Compound & System & Functional & Remark & Result \\
\hline
metal-ferroelectric-metal stack of (111)-oriented Pca2_1 ZrO$_{2}$ and Pt(111) electrodes at zero bias & 6 cation planes thick, fcc Pt strained to fit the film, abrupt single-domain model, polarization counted from cubic fluorite, at the interface that the polarization points toward & r2SCAN+rVV10 & not checked against measurements & surface density of contacts between the film's O and the electrode's Pt 6.6 per nm²; min. contact length (film O to electrode Pt) 2.07 angstrom; ⟨d⟩ of O(film)–Pt(electrode) contacts 2.12 angstrom; surface density of contacts between the film's Zr and the electrode's Pt 28.4 per nm²; min. contact length (film Zr to electrode Pt) 2.82 angstrom; ⟨d⟩ of Zr(film)–Pt(electrode) contacts 3.30 angstrom \\
shorted BaTiO$_{3}$-based FeCAP (P4mm phase, (001) orientation) with Pt(001) electrodes & 16 cation planes thick, ending in TiO2 below and BaO above, fcc Pt strained to fit the film, abrupt single-domain model, polarized toward the top interface, reached by spontaneous reversal from the opposite polarity, at the interface that the polarization points away from & r2SCAN+rVV10 & not checked against measurements & surface density of contacts between the film's O and the electrode's Pt 12.7 per nm²; min. contact length (film O to electrode Pt) 2.10 angstrom; ⟨d⟩ of O(film)–Pt(electrode) contacts 2.11 angstrom; surface density of contacts between the film's Ti and the electrode's Pt 25.4 per nm²; min. contact length (film Ti to electrode Pt) 2.94 angstrom; ⟨d⟩ of Ti(film)–Pt(electrode) contacts 2.95 angstrom \\
a shorted capacitor of tetragonal (P4mm) PbTiO3 (001) between Pt(001) electrodes & 21 cation planes thick, ending in PbO, fcc Pt strained to fit the film, abrupt single-domain model, at the interface that the polarization points away from & r2SCAN+rVV10 & not checked against measurements & surface density of contacts between the film's O and the electrode's Pt 6.6 per nm²; min. contact length (film O to electrode Pt) 1.98 angstrom; ⟨d⟩ of O(film)–Pt(electrode) contacts 1.98 angstrom; surface density of contacts between the film's Pb and the electrode's Pt 6.6 per nm²; min. contact length (film Pb to electrode Pt) 2.75 angstrom; ⟨d⟩ of Pb(film)–Pt(electrode) contacts 2.75 angstrom \\